With r2SCAN ΔSCF on r2SCAN+rVV10 geometries, we obtain for an S atom (in F3S, which has no bond to the surface; bonded to 3 F) of reacted SF6 (split into F3S (with no bond to the surface) and 3 × F (on Cu)) on bare Cu(100) surface (coverage 0.99 × 10¹⁴ cm⁻²) (remark: its lab check passed, but had no case like this; other products may be lower; a charge-transfer final state, so the main line may lie higher) a S 2p3/2 binding energy (referenced to the Fermi level, calibrated to one measured line) of 168.65 eV. With r2SCAN meta-GGA, we obtain for an In atom (bonded to 5 O; 2.88 Å from the defect) at an O vacancy holding one H (charge +1; as H on metal; the missing O was bonded to 3 In and 1 Zn; nearest metals Zn at 1.8 Å, In at 2.2 Å, In at 2.3 Å, In at 2.8 Å and In at 2.9 Å) in a-In-Zn-O (cation ratio In:Zn = 1:1) (remark: such values missed their lab check, which had only other elements; a learned potential made the glass) a ¹¹⁵In quadrupolar coupling constant C_Q of 78 MHz and an asymmetry parameter η of the electric field gradient tensor of 0.51. Calculations on interstitial H in amorphous In-Ga-Mg oxide (In:Ga:Mg = 1:1:1) (Fermi level at the conduction band minimum, against ½H2) with HSE06 (relaxed in HSE06) (remark: a learned potential made the glass; the activation energy is too high, to judge by measurements on In-Ga-Zn oxides) yield an inter-sample standard deviation of the lowest formation energy plus the long-range migration barrier, charge state +1 of 0.10 eV. Calculations on a free-standing (0001) film of 4 cation layers cut from hexagonal (P-3m1) La2O3 (indexed on a 3.9 × 3.9 × 6.1 Å cell, 2×2 cell, with 3 HCl taken up on each face per 53 Å² cell) with r2SCAN+rVV10 (remark: not checked against measurements; the film left that phase as it relaxed, and what it became depends on the search; the phase may yet survive in DFT; sensitive to the arrangement of H) yield an absolute vacuum-level difference between the two surfaces of 0.10 eV. Calculations on Mo deposition on an Mo(110) substrate by thermal ALD with sequential exposures to Mo(C6H6)2 and then H2O (doses: 10 Pa for 2 s then 100 Pa for 10 s, with 5 s purges) with a mean-field microkinetic model on optB88-vdW//rev-vdW-DF2 (worse than guessing on published processes) (remark: this model missed its lab check; the model has no sink for the precursor's carbon, so any that stays limits growth; saturation is unsure, as dense layers rebuild the surface; no growth of Mo, with solid C favoured; that may be false, as this functional puts deposition too far uphill; the precursor alone deposits more if its residues can form a compound) yield a net Mo loading per cycle at T = 300 °C of 0.038 atoms/nm². Calculations on an extra Sb atom in hydrogenated amorphous silicon carbide (SiC:H) with 42% H (charge -1, mean over cells' lowest sites) with r2SCAN meta-GGA (remark: the glass is a bond-switching model) yield a total spin magnetic moment of 0.0 μ_B. Calculations on Y substituting for Al neighboring Mg substituting for Al in wurtzite AlN [P63mc, #186] (ground-state structure at each charge state q) with DD-r2SCAN (remark: not checked against measurements) yield a relaxation volume in charge state +1 with the Fermi level at the valence band maximum of 16.8 Å³, a relaxation volume in charge state +1 with the Fermi level at the conduction band minimum of 23.8 Å³, a strain derivative of the defect formation energy, dE_f/dε, for biaxial tension in the (001) plane, q = +1, EF at the VBM of -355 meV/%, a lowest slope of formation energy vs. tensile strain among defect orientations, uniaxial stress along [100], charge +1, Fermi level at the valence band maximum of -142 meV/% and a formation energy change per unit tensile strain under [100] uniaxial stress, highest value over orientations, q = +1, EF at the valence band maximum of -109 meV/%. With HSE06 hybrid DFT, we obtain for Cu substituting for B in c-BN (charge 0, spin 1, about C2v symmetry, nucleus: N with 3 B at 1.53 to 1.54 Å and 1 Cu at 1.82 Å, 1.82 Å from the atom with the most spin, mean of 2 alike) an integrated p spin density inside the atomic PAW sphere of 0.244 electrons.